{"formula": "monoclinic HfO2", "case": "F interstitial defect (F_i), μ_tot(q = 0) = 1 μB, μ_tot(q = -1) = 0 μB, q = 0 in a metastable atomic configuration", "xc": "HSE", "remark": "the host also self-traps holes; such energies were too low in their lab check", "vertical photoionization energy (hole release from charge 0) [eV]": 2.90}